Calculated properties

* Zn2Ti3O8 (C2/m): r2SCAN C46 -36.5 GPa
* CsSiB3O7 (Pna21): r2SCAN calculated energy band gap 6.22 eV
* beta-lithium antimonide: r2SCAN shifted to the HSE06 gap refractive index n (λ → ∞) 3.01, optical permittivity ε_opt 9.04, real refractive index (589 nm) 3.48, photon energy hν at the 1 per micron onset of direct absorption 3.09 eV, calculated onset energy in excess of the band gap Eg 1.89 eV, photon energy hν at the 10 per micron onset of direct absorption 3.23 eV
* ZrNi4Ir (F-43m): r2SCAN ΔEf -0.39 eV per atom
* CaMn2SnO6 (R3): r2SCAN+U me* (DOS) 3.6 m_e, effective density of states for electrons at room temperature 1.7e+20 per cm³, ΔE to next CB (same spin) 0.57 eV, energy of the opposite-spin conduction band minimum above the CBM 1.18 eV, hole effective mass 1.1 m_e, valence-band density-of-states effective mass 2.0 m_e
* K2Hf(AsO4)2 (P-3): r2SCAN shifted to the HSE06 gap refractive index n (λ → ∞) 1.63, optical permittivity ε_opt 2.67, real refractive index (589 nm) 1.65, long-wavelength birefringence 0.003, birefringence value (Δn) at λ = 589 nm 0.003, Vd 51
* K4Na2TeO6 (P2_1/c): r2SCAN electron mass parallel to the b-axis 0.43 m_e, electron m* at 5° relative to the a axis 0.48 m_e, me* (5° from c*) 0.51 m_e
* HfTi3Bi (C2/m): r2SCAN N(EF) 0.48 per eV per atom
* Ba3Cu2O4Cl2 (Pmma): r2SCAN bulk modulus B 60 GPa
* cubic barium metaplumbate (Pm-3m): r2SCAN N(EF) 0.096 per eV per atom
* MgCo5MnO12 (P1): r2SCAN+U+rVV10 Pugh ratio (K/G) 1.72, longitudinal speed of sound 5.87 km s⁻¹, sound velocity vT (shear mode) 3.36 km s⁻¹, Debye velocity 3.73 km s⁻¹, Debye characteristic temperature 518 K, amorphous limit of the lattice thermal conductivity 1.5 W/(m K)
* SrAgGaGe2 (I-4m2): r2SCAN electric field gradient Vzz at Sr 1.50 ×10²¹ V/m², Sr-site field-gradient asymmetry parameter 0.00, Sr quadrupolar coupling constant CQ (absolute value) 11.1 MHz, highest nuclear quadrupole resonance frequency of strontium 1.85 MHz, electric field gradient Vzz at Ag -3.92 ×10²¹ V/m², Ag-site field-gradient asymmetry parameter 0.00
* Sr2AuRhO6 (C2/m): r2SCAN Neel temperature 11 K, magnetic transition temperature (MFA) 13 K, paramagnetic Curie temperature θp 7.0 K, energy span of the magnon dispersion 5.2 meV, largest spin-wave velocity 1.1 km s⁻¹, slowest spin-wave velocity vsw 0.58 km s⁻¹
* Na6Ge2Se7 (C2/c): r2SCAN+rVV10 ΔEf -0.99 eV per atom
* beta-cadmium orthotellurate: HSE06 calculated minimum direct band gap 2.48 eV, calculated Eg (with SOC) 2.44 eV, calculated smallest same-k valence-to-conduction gap with SOC 2.47 eV
* Sc6Ir5Pt (Cmmm): r2SCAN mean Bader basin volume V_Bader of Sc 9.5 Å3, mean Bader basin volume V_Bader of Ir 24.1 Å3, mean Bader basin volume V_Bader of Pt 23.7 Å3
* Li2PaUO6 (R-3): r2SCAN μ_U 0.90 Bohr magnetons
* RbK2AcF6 (C2/m): r2SCAN shifted to the HSE06 gap photon energy hν at the 1 per micron onset of direct absorption 7.87 eV, calculated onset energy in excess of the band gap Eg 0.48 eV, photon energy hν at the 10 per micron onset of direct absorption 8.79 eV, α at 589 nm (direct transitions only) 0.00 per μm, ideal solar cell efficiency η (thickness L = 0.5 μm, direct absorption) 0.0 %
* Sr2NiF8 (C2/m): HSE06 calculated minimum direct band gap 3.14 eV, calculated Eg (with SOC) 3.14 eV
* NaBi3O4At2 (Amm2): HSE06 calculated energy band gap 1.81 eV
* CaLa5Ir4 (C2/m): r2SCAN C46 1.0 GPa
* K2CeYTe4 (P2/m): r2SCAN+rVV10 shifted to the HSE06 gap calculated onset energy in excess of the band gap Eg 1.00 eV, photon energy hν at the 10 per micron onset of direct absorption 3.55 eV, α at 589 nm (direct transitions only) 0.17 per μm, ideal solar cell efficiency η (thickness L = 0.5 μm, direct absorption) 7.0 %
* S8O (Pca21): r2SCAN+rVV10 mean Bader basin volume V_Bader of S 23.9 Å3, mean Bader basin volume V_Bader of O 16.2 Å3
* BaSrMgS3 (Pnma): r2SCAN+rVV10 shifted to the HSE06 gap photon energy hν at the 1 per micron onset of direct absorption 3.83 eV, calculated onset energy in excess of the band gap Eg 0.41 eV, photon energy hν at the 10 per micron onset of direct absorption 4.41 eV, α at 589 nm (direct transitions only) 0.00 per μm, ideal solar cell efficiency η (thickness L = 0.5 μm, direct absorption) 0.3 %
* La4N2Se3 (Pnma): r2SCAN+rVV10 hole effective mass along the a axis 0.33 m_e, hole mass parallel to the c-axis 3.6 m_e, mh* (∥ b) 3.8 m_e
* PdPt6Zn5 (Immm): r2SCAN C44 81.5 GPa, C55 102 GPa, C66 82.5 GPa
* CaPtCl6 (C2/c): r2SCAN+rVV10 shifted to the HSE06 gap refractive index n (λ → ∞) 2.08, optical permittivity ε_opt 4.32, real refractive index (589 nm) 2.18, long-wavelength birefringence 0.064, birefringence value (Δn) at λ = 589 nm 0.085, Vd 13
* Bi3IrS6 (P2_1/m): r2SCAN+SOC SOC-induced valence-band spin splitting 0.00 meV, coefficient α of the SOC-induced valence-band spin splitting 0.00 eV Å, spin-orbit-induced spin splitting in the conduction band 0.00 meV, SOC-induced spin-splitting parameter α (conduction band) 0.00 eV Å
* C8H12NNaO10 (P-1): r2SCAN+rVV10 C44 10.6 GPa, C55 4.7 GPa, C66 5.9 GPa, C14 -1.5 GPa, C15 0.1 GPa, C16 -0.8 GPa
* HfTiSb (P4/nmm), 121Sb nuclear gamma resonance (NGR) spectrum: r2SCAN Sb isomer shift relative to InSb 2.68 mm/s, electric quadrupole interaction parameter eQV_zz for antimony -0.26 mm/s, electric field gradient Vzz at Sb 0.60 ×10²¹ V/m², Sb-site field-gradient asymmetry parameter 0.00
* ScZrW4 (F-43m): r2SCAN CIELAB lightness 83, CIELAB a* -3, yellowness (b*) 0.00, CIE 1976 a,b chroma 3
* HfCu4Si2 (P4_2/mnm): r2SCAN real part of the dielectric function at 633 nm 0.96, imaginary part of the dielectric function at 633 nm 15